First-principles data

We ran RPBE on rescaled r²SCAN geometries on the V_Mo–S complex in MoN (Pnma) (S with 5 Mo and 4 N neighbors, host N shifted to off-lattice positions) (remark: not checked against measurements; the small cell strains the interstitial, raising its energy) and found that its ZPE-uncorrected E_bind(S_i–vacancy) with attraction taken as positive is 1.25 eV and its Eb(S–vacancy) for interstitial S (positive = bound, incl. r²SCAN ZPE) is 1.26 eV.